DFT results

| crystal | symmetry | method | remark | result |
|---|---|---|---|---|
| ordered Cd$_{0.5}$Zn$_{0.5}$S$_{0.25}$Se$_{0.75}$ | Amm2 | r2SCAN | - | hole mass (harmonic mean over directions) 0.287 m_e |
| PbLi$_2$SSe$_2$ | Cmc2$_1$ | optB88-vdW | - | hole mass (harmonic mean over directions) 2.077 m_e |
| AgTl$_4$Br$_3$I$_2$ | C2/m | r2SCAN+SOC | - | hole mass (harmonic mean over directions) 0.950 m_e |
| cadmium aluminum oxide Cd$_2$Al$_2$O$_5$ | R3m | SCAN+rVV10 | - | hole mass (harmonic mean over directions) 2.608 m_e |
| ordered Mg$_{1.5}$Cd$_{0.5}$OS | C2 | r2SCAN+rVV10 | doubtful | hole mass (harmonic mean over directions) 3.245 m_e |
| ordered AlP$_{0.4}$Sb$_{0.4}$As$_{0.2}$ | P1 | rMGGAC | - | hole mass (harmonic mean over directions) 0.419 m_e |
| scandium bismuth vanadium oxide ScBiV$_2$O$_8$ | I$\bar{4}$m2 | HLE17 | - | hole mass (harmonic mean over directions) 1.225 m_e |
| Be$_2$Si$_2$PBi$_3$ | C2 | r2SCAN+D4 | - | hole mass (harmonic mean over directions) 0.150 m_e |
| Fr$_2$AsP$_2$ | Fmmm | PBEsol | - | hole mass (harmonic mean over directions) 0.614 m_e |
| ordered Mg$_{0.8}$Zn$_{0.2}$Se | R3m | r2SCAN+D4 | - | hole mass (harmonic mean over directions) 0.531 m_e |
| RbScCdF6 | P312 | mBEEF | doubtful | hole mass (harmonic mean over directions) 8.550 m_e |
| HfSnGe2O8 | Cmmm | LDA | - | hole mass (harmonic mean over directions) 1.481 m_e |
| CaCdNH | P63mc | MS-B86bl | - | hole mass (harmonic mean over directions) 0.905 m_e |
| Ba2PSbO6 | Fm-3m | GAM | - | hole mass (harmonic mean over directions) 0.992 m_e; shear modulus (Hill average) 57.41 GPa; Young's modulus (Hill average) 150.1 GPa; Poisson's ratio (Hill average) 0.307; longitudinal speed of sound in a polycrystal 5.695 km/s |
| ordered Hf$_{0.25}$Zr$_{0.75}$O$_2$ | P1 | r2SCAN | - | hole mass (harmonic mean over directions) 1.922 m_e; highest zone-centre vibration of the computed cell 728.6 cm⁻¹; energy of mixing from HfO2 and ZrO2 in the Pca21 structure 0.205 meV/atom |
| Sc$_2$S$_2$Se | Immm | LDA | - | hole mass (harmonic mean over directions) 0.290 m_e |
| Al$_2$Cs$_2$As$_2$S | C2/m | PBEsol | - | hole mass (harmonic mean over directions) 0.478 m_e; shear modulus (Hill average) 18.68 GPa; Young's modulus (Hill average) 45.82 GPa; Poisson's ratio (Hill average) 0.226; longitudinal speed of sound in a polycrystal 3.571 km/s |
| In$_4$ZnP$_4$S | R3m | PBEsol | - | hole mass (harmonic mean over directions) 0.158 m_e |
| cesium scandium selenide CsScSe$_2$ | P$\bar{3}$m1 | TASK | - | hole mass (harmonic mean over directions) 0.489 m_e |
| Cd$_2$PbSrO$_2$S$_2$ | P3m1 | mBEEF | - | hole mass (harmonic mean over directions) 3.659 m_e |
| scandium indium yttrium nitride Sc$_2$In$_2$YN$_5$ | R$\bar{3}$m | AM05 | - | hole mass (harmonic mean over directions) 0.415 m_e |
| PtSnHfSeS$_5$ | P1 | BEEF-vdW | doubtful | hole mass (harmonic mean over directions) 0.935 m_e |
| InGeO3 | P-31m | LDA | - | hole mass (harmonic mean over directions) 0.808 m_e; shear modulus (Hill average) 45.35 GPa; Young's modulus (Hill average) 120.3 GPa; elastic constant C11 219.9 GPa; elastic constant C12 91.92 GPa; elastic constant C13 74.06 GPa |
| barium gold phosphide Ba$_2$AuP | R$\bar{3}$m | r2SCAN | doubtful | hole mass (harmonic mean over directions) 1.132 m_e |